{"formula": "(101)-oriented α-cristobalite SiO₂ with a single-silanol surface concentration of 4.9 × 10¹⁴ cm⁻²", "case": "surface O atom (bonded to Si, and to Si of the adsorbate; 0.1 Å above the adsorbate-free surface's top heavy atom) beside the adsorbed product of the step O-SiMe2(NMe2)* + H → O-SiMe(NMe2)* + CH4 (earlier: SiMe2(NMe2)2 binds at O-H and loses NMe2 as HNMe2), surface coverage 0.61 nm⁻²", "xc": "r2SCAN ΔSCF on r2SCAN+rVV10 geometries", "remark": "its lab check passed, but had no case like this; the product may have lower forms", "O 1s XPS peak position on a binding-energy scale zeroed at the adsorbate-free surface's vacuum level and calibrated with one measured line [eV]": 537.67, "EB(O 1s) − EB(substrate O 1s) [eV]": -0.30, "initial-state contribution to the O 1s core-level shift relative to the substrate peak [eV]": -0.11, "relaxation contribution to the O 1s chemical shift with respect to the substrate peak [eV]": -0.19}